crystal; space group; theory; result
Sc₄CuIn₃; P4/mmm; r²SCAN; "Sc 3d PDOS at EF (states/eV/Sc atom) 0.96; Cu 3d PDOS at EF (states/eV/Cu atom) 0.14; In 5s PDOS at EF (states/eV/In atom) 0.027; In 5p PDOS at EF (states/eV/In atom) 0.20"
Nb₁₀Sn₇; P3̄1m; r²SCAN; "Nb 4d PDOS at EF (states/eV/Nb atom) 1.01; Sn 5s PDOS at EF (states/eV/Sn atom) 0.013; Sn 5p PDOS at EF (states/eV/Sn atom) 0.11"
Sc₃Rh₂Ge₄; C2/m; r²SCAN; "Sc 3d PDOS at EF (states/eV/Sc atom) 0.84; Rh 4d PDOS at EF (states/eV/Rh atom) 0.60; Ge 4s PDOS at EF (states/eV/Ge atom) 0.026; Ge 4p PDOS at EF (states/eV/Ge atom) 0.25"
CeTiAsO2; Cmcm; r²SCAN; "Ce 5d PDOS at EF (states/eV/Ce atom) 0.020; Ce 4f PDOS at EF (states/eV/Ce atom) 2.78; Ti 3d PDOS at EF (states/eV/Ti atom) 0.32; As 4s PDOS at EF (states/eV/As atom) 0.009; As 4p PDOS at EF (states/eV/As atom) 0.12; O 2p PDOS at EF (states/eV/O atom) 0.028"
CaHfPt₂; P4/mmm; r²SCAN; "Ca 3d PDOS at EF (states/eV/Ca atom) 0.38; Hf 5d PDOS at EF (states/eV/Hf atom) 0.70; Pt 5d PDOS at EF (states/eV/Pt atom) 0.20"
CaIrGaSn; Cmc21; r²SCAN; "Ca 3d PDOS at EF (states/eV/Ca atom) 0.29; Ir 5d PDOS at EF (states/eV/Ir atom) 0.43; Ga 4s PDOS at EF (states/eV/Ga atom) 0.053; Ga 4p PDOS at EF (states/eV/Ga atom) 0.36; Sn 5s PDOS at EF (states/eV/Sn atom) 0.034; Sn 5p PDOS at EF (states/eV/Sn atom) 0.34"
Ti2CrPtN; P4/mmm; r²SCAN; "Ti 3d PDOS at EF (states/eV/Ti atom) 0.86; Cr 3d PDOS at EF (states/eV/Cr atom) 0.47; Pt 5d PDOS at EF (states/eV/Pt atom) 0.21; N 2p PDOS at EF (states/eV/N atom) 0.057"
Pu₃Br₇F; Cm; r2SCAN+rVV10; "Pu 6d PDOS at EF (states/eV/Pu atom) 0.052; Pu 5f PDOS at EF (states/eV/Pu atom) 2.49; Br 4p PDOS at EF (states/eV/Br atom) 0.036; F 2p PDOS at EF (states/eV/F atom) 0.019"
Ta₄CoSi; I422; r²SCAN; "Ta 5d PDOS at EF (states/eV/Ta atom) 0.74; Co 3d PDOS at EF (states/eV/Co atom) 0.76; Si 3p PDOS at EF (states/eV/Si atom) 0.13"
Hf6VRh5; Pmmn; r²SCAN; "Hf 5d PDOS at EF (states/eV/Hf atom) 0.47; V 3d PDOS at EF (states/eV/V atom) 0.42; Rh 4d PDOS at EF (states/eV/Rh atom) 0.30"
bilayer strontium ruthenate; I4/mmm; r²SCAN; "Sr 4d PDOS at EF (states/eV/Sr atom) 0.021; Ru 4d PDOS at EF (states/eV/Ru atom) 0.69; O 2p PDOS at EF (states/eV/O atom) 0.085"
Hf₅Co₄Ru; P4/mmm; r²SCAN; "Hf 5d PDOS at EF (states/eV/Hf atom) 0.43; Co 3d PDOS at EF (states/eV/Co atom) 0.15; Ru 4d PDOS at EF (states/eV/Ru atom) 0.18"
CoRhIr₂; I4/mmm; r²SCAN; "Co 3d PDOS at EF (states/eV/Co atom) 0.75; Rh 4d PDOS at EF (states/eV/Rh atom) 0.41; Ir 5d PDOS at EF (states/eV/Ir atom) 0.69"
TiIr₄Ga₃; Pmma; r²SCAN; "Ti 3d PDOS at EF (states/eV/Ti atom) 0.32; Ir 5d PDOS at EF (states/eV/Ir atom) 0.54; Ga 4s PDOS at EF (states/eV/Ga atom) 0.037; Ga 4p PDOS at EF (states/eV/Ga atom) 0.12"
MgZrNiZn; F4̄3m; r²SCAN; "Zr 4d PDOS at EF (states/eV/Zr atom) 1.01; Ni 3d PDOS at EF (states/eV/Ni atom) 0.47; Zn 3d PDOS at EF (states/eV/Zn atom) 0.019"
Ti₂FeCo; P4/mmm; r²SCAN; "Ti 3d PDOS at EF (states/eV/Ti atom) 0.40; Fe 3d PDOS at EF (states/eV/Fe atom) 0.33; Co 3d PDOS at EF (states/eV/Co atom) 0.17"
Ti3NbFe; C2/m; r²SCAN; "Ti 3d PDOS at EF (states/eV/Ti atom) 0.75; Nb 4d PDOS at EF (states/eV/Nb atom) 0.55; Fe 3d PDOS at EF (states/eV/Fe atom) 0.49"
Ca₂Pt₆As; C2/m; r²SCAN; "Ca 3d PDOS at EF (states/eV/Ca atom) 0.15; Pt 5d PDOS at EF (states/eV/Pt atom) 0.41; As 4s PDOS at EF (states/eV/As atom) 0.12; As 4p PDOS at EF (states/eV/As atom) 0.35"
Ti₆Ir₅Cu; Cmmm; r²SCAN; "Ti 3d PDOS at EF (states/eV/Ti atom) 1.09; Ir 5d PDOS at EF (states/eV/Ir atom) 0.32; Cu 3d PDOS at EF (states/eV/Cu atom) 0.12"
Cr2Ni3Rh3; Pmmm; r²SCAN; "Cr 3d PDOS at EF (states/eV/Cr atom) 0.96; Ni 3d PDOS at EF (states/eV/Ni atom) 0.86; Rh 4d PDOS at EF (states/eV/Rh atom) 0.66"
Mn₂Te₃; C2/m; r2SCAN+rVV10; "Mn 3d PDOS at EF (states/eV/Mn atom) 0.12; Te 5s PDOS at EF (states/eV/Te atom) 0.006; Te 5p PDOS at EF (states/eV/Te atom) 0.40"
LaIrGeSi₂; I4mm; r²SCAN; "La 5d PDOS at EF (states/eV/La atom) 0.22; La 4f PDOS at EF (states/eV/La atom) 0.10; Ir 5d PDOS at EF (states/eV/Ir atom) 0.25; Ge 4s PDOS at EF (states/eV/Ge atom) 0.010; Ge 4p PDOS at EF (states/eV/Ge atom) 0.30; Si 3p PDOS at EF (states/eV/Si atom) 0.16"
ScFe₂Si₂; I4/mmm; r²SCAN; "Sc 3d PDOS at EF (states/eV/Sc atom) 0.45; Fe 3d PDOS at EF (states/eV/Fe atom) 0.42; Si 3p PDOS at EF (states/eV/Si atom) 0.15"
Ta₄Co₄Si₇; I4/mmm; r²SCAN; "Ta 5d PDOS at EF (states/eV/Ta atom) 0.69; Co 3d PDOS at EF (states/eV/Co atom) 0.61; Si 3p PDOS at EF (states/eV/Si atom) 0.12"
Fe2Pd3Pt; Cmcm; r²SCAN; "Fe 3d PDOS at EF (states/eV/Fe atom) 0.60; Pd 4d PDOS at EF (states/eV/Pd atom) 0.27; Pt 5d PDOS at EF (states/eV/Pt atom) 0.23"
TiNiCuZn; F4̄3m; r²SCAN; "Ti 3d PDOS at EF (states/eV/Ti atom) 1.69; Ni 3d PDOS at EF (states/eV/Ni atom) 0.64; Cu 3d PDOS at EF (states/eV/Cu atom) 0.23; Zn 3d PDOS at EF (states/eV/Zn atom) 0.014"
Sr4GaBi4; P42/nmc; r2SCAN+rVV10; "Sr 4d PDOS at EF (states/eV/Sr atom) 0.17; Ga 4s PDOS at EF (states/eV/Ga atom) 0.003; Ga 4p PDOS at EF (states/eV/Ga atom) 0.016; Bi 6s PDOS at EF (states/eV/Bi atom) 0.004; Bi 6p PDOS at EF (states/eV/Bi atom) 0.79"
Mg₃HfPt₂; Pmc2₁; r²SCAN; "Hf 5d PDOS at EF (states/eV/Hf atom) 1.11; Pt 5d PDOS at EF (states/eV/Pt atom) 0.15"
Cr₄Mn₂Al₃C₃; C2/c; r²SCAN; "Cr 3d PDOS at EF (states/eV/Cr atom) 0.43; Mn 3d PDOS at EF (states/eV/Mn atom) 0.43; Al 3p PDOS at EF (states/eV/Al atom) 0.12; C 2p PDOS at EF (states/eV/C atom) 0.079"
Sc₄SiTe₂Se; P2/m; r²SCAN; "Sc 3d PDOS at EF (states/eV/Sc atom) 0.80; Si 3p PDOS at EF (states/eV/Si atom) 0.074; Te 5s PDOS at EF (states/eV/Te atom) 0.003; Te 5p PDOS at EF (states/eV/Te atom) 0.079; Se 4p PDOS at EF (states/eV/Se atom) 0.043"
ZrCoH3; Cmcm; r²SCAN; "Zr 4d PDOS at EF (states/eV/Zr atom) 0.50; Co 3d PDOS at EF (states/eV/Co atom) 0.44; H 1s PDOS at EF (states/eV/H atom) 0.008"
Y₃PtSi₃; Imm2; r²SCAN; "Y 4d PDOS at EF (states/eV/Y atom) 0.92; Pt 5d PDOS at EF (states/eV/Pt atom) 0.26; Si 3p PDOS at EF (states/eV/Si atom) 0.26"